Simulation summary

Si0.5Ge0.5(100)-(2×1), with one H on each dimer atom, etch step (*Ge)(*GeH)(*Si)SiF + HF(g) + H2O(g) → (*Ge)(*GeH)SiF2 + *SiH + H2O(g) (HF breaking the Si-Si back bond, with H2O as the proton's relay), at the Si that starts bonded to F at 1.61, Si at 2.36, Ge at 2.40 and Ge at 2.46 Å, whose 2.36 Å bond breaks, 1.22 nm² cell by r2SCAN+rVV10 (remark: not checked against measurements; one random arrangement of the alloy) → co-adsorption energy of both molecules before reaction (negative if bound) -0.93 eV, reaction energy (from the separated reactants to the separated products) -0.98 eV, reaction energy (from the separated reactants to the adsorbed products, before desorption) -1.34 eV, desorption energy of the gaseous product 0.36 eV
hydroxylated monoclinic ZrO₂(1̄11) surface (4.5 bridging OH/nm²), O atom (in C5H6OZr; bonded to H and Zr, and to Zr of the surface) of the adsorbed product of the step (O)2Zr(C5H5)(NMe2)* + H2O → (O)2Zr(C5H5)(OH)* + HNMe2 (earlier: ZrCp(NMe2)3 binds at O-H and loses NMe2 as HNMe2, then the grafted group loses NMe2 as HNMe2 to another O-H), coverage 0.75 per nm² by HSE06 ΔSCF on r2SCAN+rVV10 geometries (remark: not checked against measurements; the product may have lower forms) → core-level O 1s binding-energy shift (relative to O bonded to 2 H in gaseous H2O) -4.08 eV
gaseous HCS, name: thioformyl radical by ωB97M-V//ωB97X-D3(BJ) → S 3p share of the extra electron's orbital in the relaxed anion 49 %, C 2p share of the extra electron's orbital in the relaxed anion 33 %, C 2s share of the extra electron's orbital in the relaxed anion 9 %, share of the extra electron's orbital in the relaxed anion that lies outside the free atoms' occupied shells 5 %, root-mean-square radius of the extra electron's orbital in the relaxed anion 1.8 Å
SiH2(NHtBu)2 adsorbed on hydroxylated hexagonal La2O3(0001), with 10.0 OH per nm², coverage 0.83 per nm², intact by r2SCAN+rVV10 (remark: one of several forms of this termination; the surface is metastable, as it has a lower form; a bond of the surface opens) → shortest bond from adsorbate Si to surface La 3.56 Å, shortest bond from adsorbate N to surface La 3.04 Å, shortest bond from adsorbate H to surface La 2.44 Å, shortest bond from adsorbate Si to surface O 1.73 Å, shortest hydrogen bond (O-H···N, from the surface's H to the acceptor) 2.11 Å, largest change in Si-H bond length on adsorption 0.148 Å
(Ga, F) co-substituted perovskite SrTiO₃ (1 Ga on Ti sites and 1 F on O sites per 4 formula units), lowest arrangement found, stress-free, space group Pm, pseudocubic axes a ≤ b ≤ c, single domain at 0 K and fixed strain by LDA (remark: the same calculation in r2SCAN+rVV10 missed its lab check; the cell is polar, so this may be a frozen ferroelectric's response; omits the quantum motion that keeps real SrTiO3 non-polar) → mean static permittivity 76.2, static permittivity along a 67.4, static permittivity along b 58.6, static permittivity along c 103
dissociation of adsorbed HCOOH into adsorbed CHOH and O on Mo(321) by optB88-vdW//rev-vdW-DF2 (remark: not checked against measurements) → reaction energy (each species adsorbed separately) -1.10 eV
N on O's site in amorphous In-Ga-Zn oxide (In:Ga:Zn = 1:1:2), at an O site originally bonded to Ga at 1.80 Å, Ga at 1.88 Å, Zn at 1.96 Å by DD-PBE0 (remark: a learned potential made the glass; not checked against measurements, and a related check on crystals missed; one site in one model) → transition level below conduction band (+1/-1) 1.63 eV, transition level above valence band (+1/-1) 1.92 eV
AlClF* → AlCl* + F* on Al/Co-terminated CoAl(110) by r2SCAN+rVV10//rev-vdW-DF2 (remark: the same calculation in rev-vdW-DF2 missed its lab check; the slab's lower magnetic state isn't used) → activation barrier from the adsorbed reactant 0.71 eV
wurtzite GaN (P6₃mc), P_N-Fᵢ, charge +1, atom: Ga with 4 N at 1.89 to 2.42 Å and 1 F at 1.94 Å, 1.9 Å from the defect by HSE06 ΔSCF on r2SCAN geometries (remark: such values missed their lab check, which had only other elements) → core-level Ga 2p binding-energy shift (relative to the perfect crystal) 1.01 eV
Al₂SiO₅ in non-crystalline form, reaction Si-O + HF → Si-F + H-O of one molecule with one Si-O bond, at one 1.7 Å bond picked as typical, with the attacked Si bonded to 4 O, and the leaving O to 2 Si and 1 Al at angles of 92° and 139° to the bond by transition-state theory on r2SCAN+rVV10 (remark: not checked against measurements; a learned potential made the glass; other bonds change too; may be several orders of magnitude too high; the search is unsure in glasses with a metal; includes the molecule's move from another atom, where it may react more easily; no tunnelling or back reaction) → log10 of the rate constant in s⁻¹ (once the molecule is beside the bond, 25 °C) -9.6
a free-standing (001) film of 6 cation layers cut from polar orthorhombic (Pca21) Hf0.5Zr0.5O2, polar axis c, Hf and Zr in alternate planes, with 2 × (O replaced by 2 F) on each face per 26 Å² cell, faces named by its polarization as cut by r2SCAN+rVV10 (remark: not checked against measurements; the film left that phase as it relaxed, and what it became depends on the search; rough, as the bare film leaves this phase) → energy change from the bare film (per O replaced by 2 F, taking up HF and giving off H2O, negative if favorable) -2.754 eV
N_Se defect in a free-standing 2H-MoSe₂ monolayer by HSE06 → highest stable charge 0.00 e, lowest stable charge -1 e